[PET-OMAD-S (machine-learned potential)] rhombohedral Cd2SSe (space group R-3m), at 0.5 GPa: average volume per atom = 20.9 Å^3/atom